{"formula": "uncharged aqueous species [WO(C6H6O7)(OH)(H2O)]", "case": "distorted octahedral, doublet, ligand bound by 1 alcohol OH and 2 carboxyl O, protonated at carboxyl O and coordinated alcohol O; ligand, in any protonation state: citrate", "xc": "ωB97M-V/SMD//B3LYP-D4 with no outer waters", "lowest W–O(carboxyl) Wiberg bond index": 0.48, "largest Wiberg index of the W–O bonds to carboxyl donor atoms": 0.59, "Wiberg bond order between W and the ligand's alcohol OH": 0.20, "tungsten–oxo Wiberg bond order (WBO)": 1.83, "Wiberg bond order of the W–hydroxide bond": 0.78, "W–O(water) Wiberg bond order": 0.40}